Simulation summary

## Sc1 Se3 U1 (Cmcm, #63)
r2SCAN results
total magnetic moment per atom: 0.00 μB/atom

## Fe3 Ti2 (I4/mmm, #139)
r2SCAN results
principal component of the electric field gradient at the titanium site: -0.49 ×10²¹ V/m²
η_Q(Ti): 0.00
absolute value of the nuclear quadrupole coupling constant of titanium: 2.90 MHz
highest pure quadrupole resonance frequency of titanium: 0.621 MHz

## F6 Nb1 Sn1 (C2/m, #12)
HSE06 results
calculated direct band gap: 2.26 eV

## Ba2InAl (Amm2)
r2SCAN results
3p orbital population per Al atom (occupied states): 2.8
occupied Al 3p band centre relative to E_F: -1.37 eV

## B6 Li1 Si1 (Cmce, #64)
r2SCAN shifted to the HSE06 gap results
refractive index n_a at 589 nm: 2.98
RI at 589 nm (along b): 2.92
refractive index n_c at 589 nm: 2.94

## La1 N4 Pu2 (Cmc21, #36)
r2SCAN results
formation energy: -1.43 eV per atom

## NiCr3S6 (R-3)
r2SCAN results
ρ × λ (worst axis): 35.8 ×10⁻¹⁶ Ω m²
transport spin polarisation: 7 %

## C14H32CaN10O16 (P-1, #2)
r2SCAN+rVV10 results
E above hull: 170 meV per atom
crystal binding energy relative to isolated atoms: 4.47 eV per atom
density ρ: 1.65 g/cm³

## Ir1 La2 Zn16 (R3m, #160)
r2SCAN results
5d orbital population per La atom (occupied states): 3.2
occupied La 5d band centre relative to E_F: -2.07 eV
4f orbital population per La atom (occupied states): 0.2
occupied La 4f band centre relative to E_F: -1.59 eV
5d orbital population per Ir atom (occupied states): 8.5
occupied Ir 5d band centre relative to E_F: -2.41 eV

## TaNbCTe2 (P3m1)
r2SCAN+rVV10 results
ρ × λ (worst axis): 200 ×10⁻¹⁶ Ω m²

## S2 Se1 Tl1 (P1, #1)
r2SCAN+rVV10 results
splitting of the top two valence bands: 0.54 eV

## At1 H2 La1 (Pmmn, #59)
r2SCAN results
electron effective mass m*: 0.59 m₀